DFT results

At the DFT (PBEsol) level, Cd substituting for Al (site 2 of 2) in In3Al2PAs4 in Cm, No. 8 (1 in 6) (remark: doubtful) shows a substitution energy E_sub of 1.13 eV. At the DFT (PBE) level, a (010)-oriented surface of InGaAlN3 (indium gallium aluminum nitride) in Cm, No. 8 (14.7 Å film) (remark: doubtful: it includes the strain energy of another functional's geometry) shows an E_surf of 1.52 J/m². According to rSCAN, Hf3Ti2MoN6 in P-62m (remark: doubtful: it includes the strain energy of another functional's geometry) has an E_form of -1.64 eV/atom. According to rSCAN, a Ga2AlAs2Sb(11-20) slab in P3m1, No. 156 (10.4 Å film) has an EA of 4.18 eV. According to DFT (PBE), NbTi3Si2Ge2 in Pmmm, No. 47 has an electronic density of states near the Fermi level (within about 0.4 eV) of 0.597 states/eV per atom. According to optB88-vdW, a neutral missing Ge atom (4-fold site) in CaBe2Ge2 (calcium beryllium germanide) in P4/nmm, No. 129 (30-atom cell) has an electronic density of states near the Fermi level (within about 0.4 eV) of 0.163 states/eV per atom. According to WC, VO2(R) has a magnetic moment of 0.33 μB/atom. At the HSE06+D3(BJ) level, a two-dimensional (2D) nanosheet of Ga4Te2SeS shows a calculated bandgap energy of 2.30 eV.